Compound, Symmetry, Theory, Bulk modulus B_0 [GPa]
Y4Zr5W2C8, "C2/m, monoclinic", r²SCAN, 125
alpha-Sr2V2O7, "P-1, triclinic", r²SCAN, 58
perovskite YGaO3, Pnma, r²SCAN, 200
ZnInAl2AsSe4, "P1, triclinic", r2SCAN+rVV10, 44
ZrCu2As2, "P-3m1, trigonal", r²SCAN, 119
Ag8ZnGa7O16, R-3m, r²SCAN, 157
Mg4In5, "Cmmm, orthorhombic", r2SCAN+rVV10, 49
Mo12FeSi3, "Pmmm, orthorhombic", r²SCAN, 259
TaMo3PdHg, "P2/m, monoclinic", r²SCAN, 195
Ba26TmO26N, "Fm-3m, cubic", GGA-PBEsol, 78
Ir2Ga, "P2/m, monoclinic", r²SCAN, 275
Hf3Pt4, "R-3, rhombohedral", r²SCAN, 203
La4Zn3O9, "Pnma, orthorhombic", r2SCAN+U, 107
CrTiTaO6, "Cmm2, orthorhombic", r2SCAN+U, 235
Cr8Ni3Zn, C2/m, r²SCAN, 132
ordered Hg0.2Zn0.8Te0.2Se0.8, "Imm2, orthorhombic", r2SCAN+rVV10, 61
Fe2Co3NiCuTe, "R-3m, rhombohedral", r²SCAN, 66
TlBa2W2ReO12, C2/c, r²SCAN, 46
Cu2CdSiSe4, Pmn21, r²SCAN, 66
Ti2GeO6, "Pbcn, orthorhombic", r²SCAN, 243
CsCl-type RhAl, -, r²SCAN, 216
Zr5TaC6, P-3m1, r²SCAN, 247
Nb3Ir, "Pm-3n, cubic", r²SCAN, 234
NaHoSnGeTe4, P2/m, r2SCAN+rVV10, 30
BaZn3S4, P3121, r2SCAN+rVV10, 62
OsSi2P4, "P1, triclinic", r²SCAN, 145
MgTiON, P4/nmm, r²SCAN, 217
Hf2TiO6, "P21/c, monoclinic", r²SCAN, 203
YGaS2, "R-3m, rhombohedral", r²SCAN, 47
HgAs2O6, "P-31m, trigonal", r2SCAN+D4, 151
Y5Sn4, P63/mcm, r²SCAN, 64
LaAuO2, "R-3m, rhombohedral", r²SCAN, 106